Simulation summary

| formula | space group | case | method | remark | result |
|---|---|---|---|---|---|
| cubic FeCu4In | #216 | - | PBEsol+DMFT | not the ground state | largest long-lived d-shell local moment in the paramagnetic state 2.581 Bohr magnetons; maximum instantaneous local moment of a d shell 2.734 Bohr magnetons |
| tetragonal ordered ZrTiSi0.25Ge0.75 | #107 | - | PBEsol+DMFT | - | largest long-lived d-shell local moment in the paramagnetic state 0.322 Bohr magnetons; maximum instantaneous local moment of a d shell 1.660 Bohr magnetons; mass enhancement m*/m 1.265 |
| CoAlGe | P4/nmm | - | PBEsol+DMFT | - | largest long-lived d-shell local moment in the paramagnetic state 0.268 Bohr magnetons; maximum instantaneous local moment of a d shell 1.354 Bohr magnetons; mass enhancement m*/m 1.465 |
| L12 PtPd3 | - | - | PBEsol+DMFT | - | largest long-lived d-shell local moment in the paramagnetic state 0.091 Bohr magnetons; maximum instantaneous local moment of a d shell 0.743 Bohr magnetons; mass enhancement m*/m 1.121 |
| rhombohedral InFeB2O6 | #148 | uniaxially strained by +2% along [11-20], zero transverse strain | PBEsol+DMFT | not the ground state | largest long-lived d-shell local moment in the paramagnetic state 4.747 Bohr magnetons; maximum instantaneous local moment of a d shell 4.770 Bohr magnetons |
| titanium nitride (TiN) | - | - | PBEsol+DMFT | - | largest long-lived d-shell local moment in the paramagnetic state 0.108 Bohr magnetons; maximum instantaneous local moment of a d shell 1.427 Bohr magnetons; mass enhancement m*/m 1.190 |
| tetragonal NiAgIn4 | #123 | under 6 GPa | PBEsol+DMFT | - | largest long-lived d-shell local moment in the paramagnetic state 0.033 Bohr magnetons; maximum instantaneous local moment of a d shell 0.938 Bohr magnetons; mass enhancement m*/m 1.061 |
| cubic TiPdNiSi | #216 | - | PBEsol+DMFT | - | largest long-lived d-shell local moment in the paramagnetic state 0.131 Bohr magnetons; maximum instantaneous local moment of a d shell 1.596 Bohr magnetons; mass enhancement m*/m 1.230 |
| V3In | Pm-3n | - | PBEsol+DMFT | - | largest long-lived d-shell local moment in the paramagnetic state 0.627 Bohr magnetons; maximum instantaneous local moment of a d shell 2.030 Bohr magnetons; mass enhancement m*/m 1.595 |
| Ca2Pd2CoNiP4 | C222 | - | PBEsol+DMFT | - | largest long-lived d-shell local moment in the paramagnetic state 0.701 Bohr magnetons; maximum instantaneous local moment of a d shell 1.493 Bohr magnetons; mass enhancement m*/m 1.790 |
| tetragonal TaNbAg | #129 | - | PBEsol+DMFT | - | largest long-lived d-shell local moment in the paramagnetic state 0.000 Bohr magnetons; maximum instantaneous local moment of a d shell 1.718 Bohr magnetons; mass enhancement m*/m 1.031 |
| B2 MnRh | - | - | PBEsol+DMFT | not the ground state | largest long-lived d-shell local moment in the paramagnetic state 3.837 Bohr magnetons; maximum instantaneous local moment of a d shell 3.960 Bohr magnetons |
| orthorhombic Zr3NbN4 | #25 | - | PBEsol+DMFT | - | largest long-lived d-shell local moment in the paramagnetic state 0.082 Bohr magnetons; maximum instantaneous local moment of a d shell 1.590 Bohr magnetons; mass enhancement m*/m 1.028 |
| hexagonal PtNi5 | #187 | -0.75% (0001) biaxial strain | PBEsol+DMFT | - | largest long-lived d-shell local moment in the paramagnetic state 0.427 Bohr magnetons; maximum instantaneous local moment of a d shell 1.051 Bohr magnetons; mass enhancement m*/m 2.407 |
| trigonal TiTa2V3N6 | #156 | - | PBEsol+DMFT | - | largest long-lived d-shell local moment in the paramagnetic state 0.208 Bohr magnetons; maximum instantaneous local moment of a d shell 1.681 Bohr magnetons; mass enhancement m*/m 1.231 |
| monoclinic Fe9Ge | #12 | under 10 GPa | PBEsol+DMFT | - | largest long-lived d-shell local moment in the paramagnetic state 2.156 Bohr magnetons; maximum instantaneous local moment of a d shell 2.505 Bohr magnetons |
| tetragonal Sc2PdAg | #123 | - | PBEsol+DMFT | - | largest long-lived d-shell local moment in the paramagnetic state 0.021 Bohr magnetons; maximum instantaneous local moment of a d shell 0.744 Bohr magnetons; mass enhancement m*/m 1.004 |
| Ta3Nb2Au | P4/mmm | - | PBEsol+DMFT | - | largest long-lived d-shell local moment in the paramagnetic state 0.103 Bohr magnetons; maximum instantaneous local moment of a d shell 1.713 Bohr magnetons; mass enhancement m*/m 1.034 |
| tetragonal Sc2FeCuCo4C2 | #139 | under 4 GPa | PBEsol+DMFT | - | largest long-lived d-shell local moment in the paramagnetic state 0.368 Bohr magnetons; maximum instantaneous local moment of a d shell 1.760 Bohr magnetons; mass enhancement m*/m 1.426 |
| Tl3NbS4 | I-43m | - | PBEsol+DMFT | - | largest long-lived d-shell local moment in the paramagnetic state 0.032 Bohr magnetons; maximum instantaneous local moment of a d shell 1.653 Bohr magnetons |
| hexagonal VAuGa | #189 | - | PBEsol+DMFT | not the ground state | largest long-lived d-shell local moment in the paramagnetic state 2.669 Bohr magnetons; maximum instantaneous local moment of a d shell 3.043 Bohr magnetons |
| hexagonal Ti4SnN2O | #187 | - | PBEsol+DMFT | - | largest long-lived d-shell local moment in the paramagnetic state 0.119 Bohr magnetons; maximum instantaneous local moment of a d shell 1.556 Bohr magnetons; mass enhancement m*/m 1.217 |
| hexagonal AgRhO2 | #194 | - | PBEsol+DMFT | - | largest long-lived d-shell local moment in the paramagnetic state 0.000 Bohr magnetons; maximum instantaneous local moment of a d shell 1.000 Bohr magnetons |
| tetragonal AgCr2BiF8 | #97 | - | PBEsol+DMFT | - | largest long-lived d-shell local moment in the paramagnetic state 3.925 Bohr magnetons; maximum instantaneous local moment of a d shell 3.954 Bohr magnetons |
| tetragonal Y3PdCd2 | #123 | - | PBEsol+DMFT | - | largest long-lived d-shell local moment in the paramagnetic state 0.011 Bohr magnetons; maximum instantaneous local moment of a d shell 0.746 Bohr magnetons; mass enhancement m*/m 1.002 |
| VPd | Pmma | +1.5% uniaxial strain along [100], other dimensions held | PBEsol+DMFT | - | largest long-lived d-shell local moment in the paramagnetic state 0.872 Bohr magnetons; maximum instantaneous local moment of a d shell 2.148 Bohr magnetons; mass enhancement m*/m 1.804 |
| Zr2VAlN2 | Imm2 | on the lattice of Ti2VAlN2 | PBEsol+DMFT | - | largest long-lived d-shell local moment in the paramagnetic state 0.317 Bohr magnetons; maximum instantaneous local moment of a d shell 1.836 Bohr magnetons; mass enhancement m*/m 1.196 |
| tetragonal CuGa2S4 | #82 | - | PBEsol+DMFT | - | largest long-lived d-shell local moment in the paramagnetic state 0.013 Bohr magnetons; maximum instantaneous local moment of a d shell 0.285 Bohr magnetons; mass enhancement m*/m 1.001 |
| orthorhombic Ti2NbCo6Ga3 | #71 | - | PBEsol+DMFT | - | largest long-lived d-shell local moment in the paramagnetic state 0.458 Bohr magnetons; maximum instantaneous local moment of a d shell 1.693 Bohr magnetons; mass enhancement m*/m 1.853 |
| tetragonal WRh4 | #87 | - | PBEsol+DMFT | - | largest long-lived d-shell local moment in the paramagnetic state 0.096 Bohr magnetons; maximum instantaneous local moment of a d shell 1.286 Bohr magnetons; mass enhancement m*/m 1.151 |
| rhombohedral RbCrS2 | #160 | -2% (10-10) biaxial strain | PBEsol+DMFT | - | largest long-lived d-shell local moment in the paramagnetic state 3.140 Bohr magnetons; maximum instantaneous local moment of a d shell 3.340 Bohr magnetons |
| orthorhombic vanadium disilicide (VSi2) | #70 | - | PBEsol+DMFT | - | largest long-lived d-shell local moment in the paramagnetic state 0.174 Bohr magnetons; maximum instantaneous local moment of a d shell 1.832 Bohr magnetons; mass enhancement m*/m 1.194 |